Calculated properties

[r2SCAN] cubic CoBe5 (#216), (110) slab, terminated by a half-occupied layer of Be, with CoBe3 beneath: E_vac − EF = 4.6 eV